Compound  System  Theory  Remark  Arrhenius-form activation energy for release of the gaseous product from the surface at 250 °C [eV]  log10 of the first-order rate constant for desorption of the gaseous product in s⁻¹ at 250 °C
amorphous HfO2 with 6.7 OH per 100 Å² of surface  reaction OH* + BuSH → SBu* + H2O (BuSH = butanethiol), surface cell area 1.19 nm², p = 10 Pa  transition-state theory on ωB97M-V//r2SCAN+rVV10  not checked against measurements; one patch of a glass that a learned potential made  0.90  7.8
amorphous SiO2 with a methylated surface, used as a model of SiOCH, having 2.8 Si-CH3 and 1.4 OH per square nanometer  reaction O-H* + Ni(dmap)2 → O-Ni(dmap)* + Hdmap (Ni(dmap)2 = bis(1-dimethylamino-2-propoxo)nickel), surface cell area 1.45 nm², p = 10 Pa  transition-state theory on optB88-vdW//r2SCAN+rVV10  not checked against measurements; one patch of a glass that a learned potential made; the slab may have a lower form  1.11  8.8